Calculated properties

Calculations on BaCa<sub>2</sub>Mg<sub>2</sub>In<sub>2</sub> (space group R-3m) with MS0 yield an average DOS within approximately ±0.4 eV of the Fermi level of 0.592 states/eV per atom.
With HSE, we obtain for zirconium-site titanium in Sc<sub>2</sub>ZrS<sub>3</sub> (space group P6<sub>3</sub>/mmc) (substitution level 1/6) (remark: doubtful: the cells may differ in a second way, such as a distortion that only some of them made, so their differences needn't come from the stated change) an average DOS within approximately ±0.4 eV of the Fermi level of 0.293 states/eV per atom.
Calculations on neutral antisite lanthanum on the magnesium sublattice in MgLaPd (space group P-62m) (27-atom host supercell) with TM yield an average DOS within approximately ±0.4 eV of the Fermi level of 0.778 states/eV per atom.
With HSE, we obtain for barium-site strontium in Ba<sub>4</sub>Sb<sub>3</sub> (space group I-43d) (substitution level 1/16) an average DOS within approximately ±0.4 eV of the Fermi level of 0.835 states/eV per atom.